Computed values

In6P2As3Sb (P-4m2), neutral Sb-on-As antisite (site 2 of 2), 24-atom cell, from the pure elements / r²SCAN / E_form 0.52 eV
ordered CdS0.25Te0.75 (P-4m2), neutral antisite S on the Te sublattice (site 1 of 2), 32-site supercell, all Δμ = 0 relative to the elemental phases / PBEsol / E_form -0.39 eV
Cr3Ni5 (Cmmm), neutral Cr vacancy (next to 4 Cr and 8 Ni), 32-atom host supercell, Ni-rich regime / r²SCAN (remark: doubtful) / E_form 2.63 eV
Cd5Zn2Te7 (R3m), neutral antisite Te on the Cd sublattice (site 1 of 5), 42-site supercell, all Δμ = 0 relative to the elemental phases / PET-OMat-S+D3(BJ) (machine-learned potential) / E_form 2.12 eV
SrCaNI (R3m), neutral Sr vacancy, 28-site supercell, all Δμ = 0 relative to the elemental phases / SOGGA (remark: doubtful: it includes the strain energy of another functional's geometry) / E_form 4.70 eV
TiCu2Al (P2/m), neutral antisite Ti on the Al sublattice, 36-site supercell, all Δμ = 0 relative to the elemental phases / SOGGA (remark: doubtful: it includes the strain energy of another functional's geometry) / E_form 0.24 eV
ScCu9Al2 (C2/m), neutral antisite Cu on the Al sublattice, 36-site supercell, all Δμ = 0 relative to the elemental phases / LDA (remark: doubtful: it includes the strain energy of another functional's geometry) / E_form 0.94 eV
V14MoIr (P4/mmm), neutral vanadium vacancy (site 5 of 5), 32-site supercell, all Δμ = 0 relative to the elemental phases / SOGGA (remark: doubtful: it includes the strain energy of another functional's geometry) / E_form 3.35 eV
Al2TaNbO8 (C2), neutral antisite Ta on the Al sublattice (site 1 of 2), 24-site supercell, all Δμ = 0 relative to the elemental phases / LDA (remark: doubtful: it includes the strain energy of another functional's geometry) / E_form 2.15 eV
InGaAl3N5 (Imm2), neutral Al vacancy (site 2 of 3), 50-atom cell, from the pure elements / HSE06 / E_form 9.54 eV
CdSn4Se5 (I4), neutral Se vacancy (next to 1 Cd and 5 Sn), 30-site supercell, all Δμ = 0 relative to the elemental phases / rev-vdW-DF2 (remark: doubtful: it includes the strain energy of another functional's geometry) / E_form 1.64 eV
SrMo2Si2C (P4/mmm), neutral Mo self-interstitial, 24-site supercell, all Δμ = 0 relative to the elemental phases / PET-OMat-S (machine-learned potential) / E_form 4.16 eV
Zr2BiO2 (I4/mmm), neutral Bi vacancy, 25-site supercell, all Δμ = 0 relative to the elemental phases / PET-OMat-S (machine-learned potential) / E_form 1.76 eV
LiBaOH (P4/nmm), neutral H vacancy, 32-atom cell, from the pure elements / r²SCAN / E_form 1.32 eV
La7YCo3 (P3), neutral antisite Y on the La sublattice (site 3 of 3), 33-site supercell, all Δμ = 0 relative to the elemental phases / HSE06 (remark: doubtful: it includes the strain energy of another functional's geometry) / E_form -0.08 eV
SrLa2Ag2Al7 (C2/m), neutral Al vacancy (6-fold site), 36-atom cell, from the pure elements / r²SCAN / E_form 2.06 eV
HfRuFeGa (F-43m), neutral Fe-on-Ru antisite, 32-atom cell, from the pure elements / r²SCAN (remark: doubtful) / E_form 0.75 eV
MgPb3S3Se (R3m), neutral Se vacancy, 32-atom cell, from the pure elements / MS0 (remark: doubtful: it includes the strain energy of another functional's geometry) / E_form 2.10 eV
Hf4MoC5 (R-3m), neutral C vacancy (site 2 of 3), 30-site supercell, all Δμ = 0 relative to the elemental phases / PBEsol / E_form 1.42 eV
NaRa2O6At (Fm-3m), neutral O vacancy, 30-site supercell, all Δμ = 0 relative to the elemental phases / r²SCAN / E_form 2.04 eV
Sn3Ge5Se2Te6 (Cm), neutral Se-on-Sn antisite (site 1 of 3), 48-atom cell, from the pure elements / HSE06 (remark: doubtful: it includes the strain energy of another functional's geometry) / E_form 1.57 eV
Sc4InGaN6 (Pmm2), neutral N vacancy (site 5 of 6), 24-site supercell, all Δμ = 0 relative to the elemental phases / r²SCAN / E_form 3.45 eV
Nb3Mo3CN5 (P3m1), neutral antisite C on the N sublattice (site 5 of 5), 48-site supercell, all Δμ = 0 relative to the elemental phases / HSE06 (remark: doubtful: it includes the strain energy of another functional's geometry) / E_form 0.54 eV
hexagonal LaH3O3 (P6_3/m), neutral O self-interstitial, 28-site supercell, all Δμ = 0 relative to the elemental phases / HSE06 / E_form 0.79 eV
LiTl2FeF6 (Fm-3m), neutral Tl vacancy, 40-site supercell, all Δμ = 0 relative to the elemental phases / r²SCAN+rVV10 / E_form 3.37 eV
InGa7Se5S3 (P3m1), neutral S vacancy (site 2 of 3), 48-site supercell, all Δμ = 0 relative to the elemental phases / PBEsol+D3(BJ) (remark: doubtful: it includes the strain energy of another functional's geometry) / E_form 2.35 eV
ordered InAs0.75Sb0.25 (P-4m2), neutral Sb vacancy, 32-site supercell, all Δμ = 0 relative to the elemental phases / MS-PBEl (remark: doubtful: it includes the strain energy of another functional's geometry) / E_form 2.00 eV
Rb2PtBr2I4 (I4/mmm), neutral Rb self-interstitial, 36-site supercell, all Δμ = 0 relative to the elemental phases / SG4 (remark: doubtful: it includes the strain energy of another functional's geometry) / E_form -0.82 eV
Sc4AgCu2Al (R-3m), neutral Sc vacancy (8-fold site), 32-atom cell, from the pure elements / PET-OMat-S (machine-learned potential) / E_form 2.13 eV
Ga3AlNP3 (P3m1), neutral antisite Al on the Ga sublattice (next to 3 N and 1 P), 32-site supercell, all Δμ = 0 relative to the elemental phases / SevenNet-0 (machine-learned potential) / E_form -1.15 eV
CrNi3Te4 (P-43m), neutral Ni-on-Cr antisite, 32-atom cell, from the pure elements / r²SCAN (remark: doubtful) / E_form 0.09 eV
PdNb2S6 (C2/m), neutral Pd self-interstitial, 27-site supercell, all Δμ = 0 relative to the elemental phases / LDA (remark: doubtful: it includes the strain energy of another functional's geometry) / E_form -0.35 eV